DFT results

Compound, Space group, Method, Result
Ce3CI5, "P-1, No. 2", r2SCAN+U, mean Bader basin volume (Ce) 23.2 Å³; mean Bader basin volume (C) 16.0 Å³; mean Bader basin volume (I) 50.8 Å³
Ba2CuTi2F14, C2/c, r2SCAN+U, mean Bader basin volume (Ba) 23.8 Å³; mean Bader basin volume (Cu) 9.3 Å³; mean Bader basin volume (Ti) 6.5 Å³; mean Bader basin volume (F) 14.4 Å³
Al2O3, Cmc21, r²SCAN, mean Bader basin volume (Al) 3.6 Å³; mean Bader basin volume (O) 19.2 Å³
C4H2CdN2O2, "C2/c, No. 15", r2SCAN+rVV10, mean Bader basin volume (Cd) 15.7 Å³; mean Bader basin volume (C) 7.9 Å³; mean Bader basin volume (O) 15.0 Å³; mean Bader basin volume (N) 11.3 Å³; mean Bader basin volume (H) 6.3 Å³
NiSeO3, C2/m, r2SCAN+U+rVV10, mean Bader basin volume (Ni) 9.5 Å³; mean Bader basin volume (Se) 15.4 Å³; mean Bader basin volume (O) 13.3 Å³
La2Cu3Ga5, "P-4m2, No. 115", r²SCAN, mean Bader basin volume (La) 22.3 Å³; mean Bader basin volume (Cu) 16.4 Å³; mean Bader basin volume (Ga) 18.7 Å³
(NH4)2MnF6, "P6_3mc, No. 186", r2SCAN+U+rVV10, mean Bader basin volume (N) 13.2 Å³; mean Bader basin volume (H) 2.3 Å³; mean Bader basin volume (Mn) 6.1 Å³; mean Bader basin volume (F) 13.8 Å³
Gd2B4O9, "P-1, No. 2", r²SCAN, mean Bader basin volume (Gd) 13.8 Å³; mean Bader basin volume (B) 1.2 Å³; mean Bader basin volume (O) 12.1 Å³
MgGaBO4, "Cmcm, No. 63", r²SCAN, mean Bader basin volume (Mg) 4.5 Å³; mean Bader basin volume (Ga) 8.3 Å³; mean Bader basin volume (B) 1.2 Å³; mean Bader basin volume (O) 12.2 Å³
Li4Ba3Bi4, "Immm, No. 71", r2SCAN+rVV10, mean Bader basin volume (Li) 4.4 Å³; mean Bader basin volume (Ba) 29.9 Å³; mean Bader basin volume (Bi) 56.0 Å³
Ba2MgPt2In3, Cm, r²SCAN, mean Bader basin volume (Ba) 28.3 Å³; mean Bader basin volume (Mg) 10.4 Å³; mean Bader basin volume (Pt) 31.9 Å³; mean Bader basin volume (In) 27.8 Å³
NaAcI4, C2/m, r2SCAN+rVV10, mean Bader basin volume (Na) 10.4 Å³; mean Bader basin volume (Ac) 26.9 Å³; mean Bader basin volume (I) 56.1 Å³
Dy3Ni7B2, "P6_3/mmc, No. 194", r²SCAN, mean Bader basin volume (Dy) 15.2 Å³; mean Bader basin volume (Ni) 13.4 Å³; mean Bader basin volume (B) 8.0 Å³
PdCu5Ge2, "Pbam, No. 55", r²SCAN, mean Bader basin volume (Pd) 15.7 Å³; mean Bader basin volume (Cu) 11.5 Å³; mean Bader basin volume (Ge) 14.6 Å³
CaLa2Te4, P2/m, r2SCAN+rVV10, mean Bader basin volume (Ca) 15.1 Å³; mean Bader basin volume (La) 23.5 Å³; mean Bader basin volume (Te) 50.1 Å³
CuNi5S8, "F-43m, No. 216", r²SCAN, mean Bader basin volume (Cu) 12.9 Å³; mean Bader basin volume (Ni) 9.9 Å³; mean Bader basin volume (S) 18.9 Å³